First-principles data

[r2SCAN+SOC] SnSi3CGe3 (R3m), Ga substituting for Sn, 1 in 4 (remark: doubtful: it includes the strain energy of another functional's geometry): ΔE_sub = 0.0 eV
[r2SCAN meta-GGA] tetragonal AgIn4AlSe8 (P-42m, No. 111), neutral point defect H_i, supercell size: 28 atoms: maximum host-atom displacement = 0.521 angstrom
[HISS] hexagonal ZrAuGa (P-6m2, No. 187), (11-20) surface, t_film = 4.3 Å (remark: doubtful: it includes the strain energy of another functional's geometry): E_surf = 1.8 J/m²
[r2SCAN meta-GGA] rhombohedral MnNiF6 (R-3, No. 148), (11-20) surface, t_film = 4.9 Å: VBM depth below vacuum = 8.4 eV
[r2SCAN meta-GGA] monoclinic GaAl2PSb2 (Cm, No. 8), point defect Te_P, site fraction 1/6: calculated widest band gap in the vicinity of the Fermi level = 1.077 eV, calculated energy gap between occupied and unoccupied states = 0.000 eV
[GGA-PBEsol] monoclinic Pb2Ti3O8 (C2/m, No. 12): lowest optical phonon frequency at Γ (imaginary shown as negative) = 73.03 cm⁻¹
[r2SCAN meta-GGA] triclinic Zr7As4 (P-1, No. 2): lattice parameter a = 3.702 angstrom, unit-cell edge length b = 8.343 angstrom, unit-cell parameter c = 15.11 angstrom
[r2SCAN meta-GGA] D024 ZrPd3 (P63/mmc, No. 194), (0001) surface, t_film = 20.7 Å: mean NN distance = 2.779 angstrom, height difference between the highest and lowest nuclei in the film = 18.52 angstrom, min. internuclear distance = 2.741 angstrom